Calculated properties

GGA-PBEsol run on H-saturated Si(100)-2×1 (two H per dimer, one on each Si), band of the Si-H stretch of SiH bonded to three Si (one mode per cell) at the reacting site before the step Si-H* + Si(nPr)(OMe)3 → Si-Si(nPr)(OMe)2* + MeOH, 1.2 nm² per periodic cell (remark: not checked against measurements; rough, from few k-points) finished: infrared intensity (per cell, summed over both in-plane directions) = 19 km/mol